At the MACE-MPA-0 (machine-learned potential) level, a sheet of WReMoS3Se3 shows an enthalpy of formation of -0.58 eV per atom.
According to DFT-LDA, the (010) facet of orthorhombic molybdenum nickel boride (thickness t = 6.7 Å) has a DOS near E_F (about ±0.2 eV) of 0.463 states/eV per atom.
According to GGA-PBEsol, orthorhombic La2Ni4Si3Ge [Amm2] has a calculated E_gap of 0.00 eV.
At the GGA-PBE level, the point defect Ir_Al^{0} in B2 AlIr (cell size N_atoms = 32) shows an average nearest-neighbor outward relaxation at the defect site of 0.053 Å and a maximum change in position of a host atom of 0.053 Å.
At the r2SCAN meta-GGA level, hexagonal Si2GeC [P63mc] shows a DOS near E_F (about ±0.4 eV) of 0.138 states/eV per atom.
According to PW91, the (110) facet of orthorhombic ordered SnS1.5Se0.5 [Imm2] (thickness t = 10.5 Å) has an ionisation energy of 5.72 eV.
According to DFT-LDA, the (100) facet of tetragonal Hf4CN2 [I4/mmm] (thickness t = 11.2 Å) has a work function of 3.23 eV.
At the GGA-PBE level, a neutral Hf vacancy (site 1 of 3) in Hf2CN [C2/m] (24-atom cell) shows an average nearest-neighbor outward relaxation at the defect site of 0.099 Å and a maximum change in position of a host atom of 0.166 Å.
According to r2SCAN meta-GGA, trigonal Ga2AlSbAs2 [P3m1] has a mean atomic volume of 24.8 Å3/atom.
At the SevenNet-l3i5+D3(BJ) (machine-learned potential) level, the point defect Vac_S^{0} (3-fold site) in orthorhombic Sr2SnS4 [Ama2] (28-atom supercell, referenced to the pure elements) shows a formation energy of 1.73 eV.
At the HSE06@PBE level, the (100) facet of orthorhombic InGaAlAs3 [Imm2] (thickness t = 8.2 Å) shows a calculated E_gap of 1.60 eV.
At the GGA-PBEsol level, the (110) facet of zinc-blende ZnO (thickness t = 6.4 Å) shows an ionisation energy of 6.03 eV. As measured, ZnO (P63mc) has an ionisation energy of 8 eV (approximate).
At the DFT-LDA level, hexagonal zinc metatitanate (remark: doubtful: it includes the strain energy of another functional's geometry) shows an enthalpy of formation of -2.71 eV per atom. When it is measured, the formation enthalpy is -309.1 kcal/mol (298 K).
At the GGA-PBEsol level, the point defect N_P^{0} in trigonal Ga2Al2N3P [P3m1] (32-atom supercell, referenced to the pure elements) shows a formation energy of -2.31 eV.
According to PBE+D3(BJ), trigonal HfSSe [P3m1] has a cell length a of 3.661 Å and a lattice parameter c of 23.64 Å.
According to GGA-PBE, the point defect Si_Ti^{0} in orthorhombic titanium monosilicide (TiSi) [Cmmm] (cell size N_atoms = 32) has an average nearest-neighbor outward relaxation at the defect site of -0.019 Å and a maximum change in position of a host atom of 0.218 Å.
At the GLLB-SC level, a sheet of orthorhombic ordered GeTe0.5Se0.5 [Pmc21] (2 layers thick) (remark: doubtful: the cells may differ in a second way, such as a distortion that only some of them made, so their differences needn't come from the stated change) shows a calculated E_gap of 0.89 eV.
At the GGA-PBE level, In2GaAlN4 [I-42m] shows a cell length a of 4.732 Å and a lattice parameter c of 9.592 Å.
At the GGA-PBEsol level, the (11-20) facet of trigonal cadmium metaarsenate (CdAs2O6) [P-31m] (thickness t = 9.8 Å) shows a surface energy per unit area of 1.15 J/m^2.
At the BLYP level, the (100) facet of monoclinic ordered NaCl0.6Br0.4 [C2/m] (thickness t = 18.2 Å) shows a calculated minimum direct energy gap of 4.714 eV.
At the GGA-PBE level, the (010) surface of M'-LuTaO4 [P2/c] (5.4 Å film) (remark: doubtful: it includes the strain energy of another functional's geometry) shows a surface energy per unit area of 0.58 J/m^2.
According to WC, rhombohedral Li2TaNbO6 [R-3] has an enthalpy of formation of -2.84 eV per atom.
At the r²SCAN+SOC level, the (11-20) facet of rhombohedral ThPb [R-3m] (thickness t = 3.5 Å) shows a DOS near E_F (about ±0.2 eV) of 0.612 states/eV per atom.
At the DFT-LDA level, the (010) facet of orthorhombic ordered Sn0.5Si0.5O2 [P21212] (thickness t = 7.4 Å) shows an EA of 5.66 eV.
At the GGA-PBE level, the (010) facet of monoclinic ScMnAu4 [C2/m] (thickness t = 7.2 Å) shows a DOS near E_F (about ±0.2 eV) of 0.552 states/eV per atom, a spin polarization near E_F of -7.18 % and a largest atomic spin magnetic moment of 4.084 μB.
According to GGA-PBEsol, Cd4ZnSeS4 [Cm] has a calculated E_gap of 0.92 eV.
At the DFT-LDA level, a neutral Cr vacancy in CrN [I4/mmm] (32-atom cell) shows a DOS near E_F (about ±0.4 eV) of 0.846 states/eV per atom, a spin polarization near E_F of 6.07 %, a total spin magnetic moment of the cell of 1.242 μB and a largest atomic spin magnetic moment of 1.446 μB.
At the rev-vdW-DF2 level, Ge4SSeTe2 [Pm] shows a calculated E_gap of 0.19 eV.
At the GGA-PBEsol level, the point defect Pb_In in rhombohedral Y3In2N5 [R-3m] (site fraction 1/6) shows a total spin magnetic moment of the cell of 0.939 μB and a largest atomic spin magnetic moment of 0.183 μB.
According to GGA-PBE, the (10-10) facet of hexagonal tantalum nitride (TaN) [P-62m] (thickness t = 16.3 Å) has a calculated E_gap of 0.00 eV. As measured, bulk TaN (ε, hexagonal, P-62m) has a band gap of 0 eV (a metal, no gap).
At the PET-OMat-S (machine-learned potential) level, the point defect Bi_Te in a sheet of Sb2Se2Te (site fraction 1/7) shows a ΔE_sub of 1.28 eV.
According to MACE-MPA-0 (machine-learned potential), tetragonal ordered Si0.5Ge0.5C [P4/mmm] has a bulk modulus of 186 GPa.